Calculated properties

1. Ba5Sb2OSe [P4/mmm, No. 123], p-type transport: r2SCAN + spin-orbit coupling (remark: The undoped crystal's own electrons and holes change the coefficient by 10 μV/K or more up to 10¹⁸ per cm³ at 900 K, and the second set's often at heavier doping and lower temperature too. Those values hang on the gap, and on giving electrons and holes the same relaxation time. r2SCAN usually makes a gap too narrow. HSE06 gives these bands a gap of 0.94 eV) Seebeck coefficient S at T = 300 K and doping concentration 1e+18 cm⁻³ 386 μV K⁻¹, Seebeck coefficient S at T = 300 K and doping concentration 1e+19 cm⁻³ 197 μV K⁻¹, Seebeck coefficient S at T = 300 K and doping concentration 1e+20 cm⁻³ 47 μV K⁻¹, Seebeck coefficient S at T = 300 K and doping concentration 1e+21 cm⁻³ 27 μV K⁻¹
2. CaZn3(CO3)4 [R32], electrons: r2SCAN + spin-orbit coupling Seebeck coefficient S at T = 300 K and doping concentration 1e+18 cm⁻³ -560 μV K⁻¹, Seebeck coefficient S at T = 300 K and doping concentration 1e+19 cm⁻³ -363 μV K⁻¹, Seebeck coefficient S at T = 300 K and doping concentration 1e+20 cm⁻³ -178 μV K⁻¹, Seebeck coefficient S at T = 300 K and doping concentration 1e+21 cm⁻³ -53 μV K⁻¹
3. La4N2S3 [Pnnm], holes: r2SCAN + spin-orbit coupling Seebeck coefficient S at T = 300 K and doping concentration 1e+18 cm⁻³ 575 μV K⁻¹, Seebeck coefficient S at T = 300 K and doping concentration 1e+19 cm⁻³ 377 μV K⁻¹, Seebeck coefficient S at T = 300 K and doping concentration 1e+20 cm⁻³ 181 μV K⁻¹, Seebeck coefficient S at T = 300 K and doping concentration 1e+21 cm⁻³ 40 μV K⁻¹
4. Ba3SrMg4F16 [Cm], electrons: HSE06 + spin-orbit coupling Seebeck coefficient S at T = 300 K and doping concentration 1e+18 cm⁻³ -415 μV K⁻¹, Seebeck coefficient S at T = 300 K and doping concentration 1e+19 cm⁻³ -223 μV K⁻¹, Seebeck coefficient S at T = 300 K and doping concentration 1e+20 cm⁻³ -73 μV K⁻¹
5. K2Ni3S4 (potassium nickel sulfide) [Fddd, No. 70], p-type transport: HSE06 + spin-orbit coupling Seebeck coefficient S at T = 300 K and doping concentration 1e+18 cm⁻³ 645 μV K⁻¹, Seebeck coefficient S at T = 300 K and doping concentration 1e+19 cm⁻³ 447 μV K⁻¹, Seebeck coefficient S at T = 300 K and doping concentration 1e+20 cm⁻³ 249 μV K⁻¹, Seebeck coefficient S at T = 300 K and doping concentration 1e+21 cm⁻³ 64 μV K⁻¹
6. NaInCr2O8·2H2O [C2/m, No. 12], conduction-band electrons: HSE06 + spin-orbit coupling Seebeck coefficient S at T = 300 K and doping concentration 1e+18 cm⁻³ -748 μV K⁻¹, Seebeck coefficient S at T = 300 K and doping concentration 1e+19 cm⁻³ -549 μV K⁻¹, Seebeck coefficient S at T = 300 K and doping concentration 1e+20 cm⁻³ -352 μV K⁻¹, Seebeck coefficient S at T = 300 K and doping concentration 1e+21 cm⁻³ -160 μV K⁻¹
7. SrBr2·H2O [Pnma, No. 62], conduction-band electrons: HSE06 + spin-orbit coupling Seebeck coefficient S at T = 300 K and doping concentration 1e+18 cm⁻³ -345 μV K⁻¹, Seebeck coefficient S at T = 300 K and doping concentration 1e+19 cm⁻³ -161 μV K⁻¹, Seebeck coefficient S at T = 300 K and doping concentration 1e+20 cm⁻³ -44 μV K⁻¹
8. LaY3S6 [P21/m], holes: r2SCAN + spin-orbit coupling Seebeck coefficient S at T = 300 K and doping concentration 1e+18 cm⁻³ 468 μV K⁻¹, Seebeck coefficient S at T = 300 K and doping concentration 1e+19 cm⁻³ 274 μV K⁻¹, Seebeck coefficient S at T = 300 K and doping concentration 1e+20 cm⁻³ 105 μV K⁻¹, Seebeck coefficient S at T = 300 K and doping concentration 1e+21 cm⁻³ 3 μV K⁻¹
9. Cu2HgGeSe2S2 [Fmm2, No. 42], conduction-band electrons: r2SCAN + spin-orbit coupling (remark: The undoped crystal's own electrons and holes change the coefficient by 10 μV/K or more up to 10¹⁸ per cm³ at 600 K and up to 10¹⁹ at 900 K, and the second set's often at heavier doping and lower temperature too. Those values hang on the gap, and on giving electrons and holes the same relaxation time. r2SCAN usually makes a gap too narrow. HSE06 gives these bands a gap of 0.81 eV) Seebeck coefficient S at T = 300 K and doping concentration 1e+18 cm⁻³ -191 μV K⁻¹, Seebeck coefficient S at T = 300 K and doping concentration 1e+19 cm⁻³ -70 μV K⁻¹, Seebeck coefficient S at T = 300 K and doping concentration 1e+20 cm⁻³ -51 μV K⁻¹
10. D024 TiNi3, conduction-band electrons: HSE06 + spin-orbit coupling Seebeck coefficient S at T = 300 K and doping concentration 1e+18 cm⁻³ 11 μV K⁻¹, Seebeck coefficient S at T = 300 K and doping concentration 1e+19 cm⁻³ 11 μV K⁻¹, Seebeck coefficient S at T = 300 K and doping concentration 1e+20 cm⁻³ 11 μV K⁻¹, Seebeck coefficient S at T = 300 K and doping concentration 1e+21 cm⁻³ 6 μV K⁻¹
11. kesterite Ag2ZnGeS4 [I-4, No. 82], conduction-band electrons: HSE06 + spin-orbit coupling Seebeck coefficient S at T = 300 K and doping concentration 1e+18 cm⁻³ -290 μV K⁻¹, Seebeck coefficient S at T = 300 K and doping concentration 1e+19 cm⁻³ -119 μV K⁻¹, Seebeck coefficient S at T = 300 K and doping concentration 1e+20 cm⁻³ -31 μV K⁻¹
12. double perovskite NaBa2ReO6, p-type transport: HSE06 + spin-orbit coupling Seebeck coefficient S at T = 300 K and doping concentration 1e+18 cm⁻³ 774 μV K⁻¹, Seebeck coefficient S at T = 300 K and doping concentration 1e+19 cm⁻³ 576 μV K⁻¹, Seebeck coefficient S at T = 300 K and doping concentration 1e+20 cm⁻³ 379 μV K⁻¹, Seebeck coefficient S at T = 300 K and doping concentration 1e+21 cm⁻³ 187 μV K⁻¹
13. HgCd2Te2Se [Cmc2_1, No. 36], p-type transport: r2SCAN + spin-orbit coupling (remark: The undoped crystal's own electrons and holes change the coefficient by 10 μV/K or more up to 10¹⁸ per cm³ at 600 K and up to 10¹⁹ at 900 K, and the second set's often at heavier doping and lower temperature too. Those values, of which some even have their sign reversed, hang on the gap, and on giving electrons and holes the same relaxation time. r2SCAN usually makes a gap too narrow. HSE06 gives these bands a gap of 0.78 eV) Seebeck coefficient S at T = 300 K and doping concentration 1e+18 cm⁻³ 464 μV K⁻¹, Seebeck coefficient S at T = 300 K and doping concentration 1e+19 cm⁻³ 276 μV K⁻¹, Seebeck coefficient S at T = 300 K and doping concentration 1e+20 cm⁻³ 119 μV K⁻¹, Seebeck coefficient S at T = 300 K and doping concentration 1e+21 cm⁻³ 32 μV K⁻¹
14. IrSbS [Pca2_1, No. 29], conduction-band electrons: r2SCAN + spin-orbit coupling Seebeck coefficient S at T = 300 K and doping concentration 1e+18 cm⁻³ -442 μV K⁻¹, Seebeck coefficient S at T = 300 K and doping concentration 1e+19 cm⁻³ -249 μV K⁻¹, Seebeck coefficient S at T = 300 K and doping concentration 1e+20 cm⁻³ -90 μV K⁻¹, Seebeck coefficient S at T = 300 K and doping concentration 1e+21 cm⁻³ -40 μV K⁻¹
15. HgC12N6H8Br2 [P-1, No. 2], conduction-band electrons: HSE06 + spin-orbit coupling Seebeck coefficient S at T = 300 K and doping concentration 1e+18 cm⁻³ -648 μV K⁻¹, Seebeck coefficient S at T = 300 K and doping concentration 1e+19 cm⁻³ -450 μV K⁻¹, Seebeck coefficient S at T = 300 K and doping concentration 1e+20 cm⁻³ -252 μV K⁻¹, Seebeck coefficient S at T = 300 K and doping concentration 1e+21 cm⁻³ -66 μV K⁻¹
16. CaGeN2 [I-42d, No. 122], conduction-band electrons: HSE06 + spin-orbit coupling Seebeck coefficient S at T = 300 K and doping concentration 1e+18 cm⁻³ -342 μV K⁻¹, Seebeck coefficient S at T = 300 K and doping concentration 1e+19 cm⁻³ -158 μV K⁻¹, Seebeck coefficient S at T = 300 K and doping concentration 1e+20 cm⁻³ -44 μV K⁻¹